* IrPd2NiGe2 (P-4m2, no. 115), (001) slab, 12.7 Å thick film: PET-OMat-S (machine-learned potential) surface formation energy 1.1 J/m^2
* Ta2O5 (Cmmm), (010) surface, 6.6 Å film: PW91 E_vac − E_VBM 5.7 eV
* RhPt (R-3m, no. 166), (11-20) slab, 8.2 Å thick film: PBEsol vacuum work function 5.2 eV
* HfScN2 (P4/mmm, no. 123): WC (remark: doubtful: it includes the strain energy of another functional's geometry) energy of mixing ΔE_mix (reference states: HfN and ScN, both in space group Fm-3m) -86.74 meV/atom
* Ru2Si (Pnma, no. 62), (001) slab, 14.8 Å thick film: PBEsol average nearest-neighbour interatomic distance 2.423 angstrom, distance between the top and bottom atomic planes of the slab 13.29 angstrom, shortest interatomic contact 2.333 angstrom
* Ba5Al5Pb (P-6m2, no. 187), lanthanum incorporated on the barium sublattice (5-fold site), 1/15 substitution: r2SCAN mean density of states in a window of roughly ±0.4 eV centred on E_F 0.355 states/eV per atom
* zirconium titanate (P2/c, no. 13), (001) slab, 5.1 Å thick film: PET-OMat-S (machine-learned potential) surface formation energy 1.0 J/m^2
* Bi2Sb2S3Te3, germanium incorporated on the antimony sublattice (site 1 of 2) in a sheet, 1/4 substitution: PW91 (remark: doubtful: it includes the strain energy of another functional's geometry) energy of substitution 0.6 eV
* alpha-gallium oxide (R-3c, no. 167): LDA (remark: doubtful: it includes the strain energy of another functional's geometry) E_form -2.2 eV/atom [experiment: Ga2O3 (C2/m): formation enthalpy -1080 kJ/mol (298 K)]
* rutile ZnF2 (P42/mnm), neutral Zn vacancy, 24-atom cell: PBE calculated max. energy gap near E_F 3.999 eV, calculated energy gap between occupied and unoccupied states 0.000 eV [experiment: undoped ZnF2 (P42/mnm): band gap 7.0 eV]
* fcc cobalt, (001) slab, 8.8 Å thick film: WC net spin moment 1.7 μB per atom
* ZrSnSe4 (P2/m), sheet, 1 layer: PBE vacuum work function 5.7 eV
* barium orthostannate, (001)-oriented film, slab thickness of about 13 Å: rev-vdW-DF2 E_vac − E_VBM 4.0 eV
* Mn3Pt (P6_3/mmc, no. 194), (0001) slab, 6.0 Å thick film: PBEsol (remark: doubtful) mean density of states in a window of roughly ±0.2 eV centred on E_F 1.469 states/eV per atom
* alpha-manganese telluride (P6_3/mmc, no. 194), (10-10) slab, 11.0 Å thick film: PBE (remark: not the ground state) surface formation energy 0.4 J/m^2
* PtNiGe2 (P2_1/m, no. 11), (010) slab, 7.2 Å thick film: PBEsol mean density of states in a window of roughly ±0.2 eV centred on E_F 0.516 states/eV per atom
* MoWN2 (P-6m2, no. 187), neutral vacant nitrogen site (next to 6 Mo), 32-site supercell, all Δμ = 0 relative to the elemental phases: PBEsol ΔE_f 0.6 eV
* SnGeSi6O16 (C2, no. 5), neutral vacant oxygen site (site 2 of 8), 24-site supercell, all Δμ = 0 relative to the elemental phases: PBE (remark: doubtful: it includes the strain energy of another functional's geometry) ΔE_f 4.9 eV
* antimony oxysulfide, 2D form: PBEsol+D3(BJ) (remark: doubtful: it includes the strain energy of another functional's geometry) E_form -0.6 eV/atom
* LiCuInGaO4 (P3m1, no. 156): r2SCAN electron effective mass m* 0.35 m_0
* MgAl4 (C2/m), (001) surface, 12.5 Å film: PBEsol average nearest-neighbour interatomic distance 2.849 angstrom, distance between the top and bottom atomic planes of the slab 11.24 angstrom, shortest interatomic contact 2.840 angstrom
* Al6C3SeS2 (P31m, no. 157), (10-10) slab, 15.5 Å thick film: PBEsol electron affinity (EA) 3.3 eV
* silica (Pna2_1, no. 33), (010) slab, 14.1 Å thick film: PBE E_vac − E_VBM 8.1 eV [experiment: SiO2 (amorphous): ionisation energy 9.4 eV]
* Cu2AlGaO4 (P-3m1, no. 164), neutral vacant aluminum site, calculated in a cell of 32 atoms: PBEsol mean outward NN displacement Δr around the defect 0.157 angstrom, max. displacement of host atoms 0.160 angstrom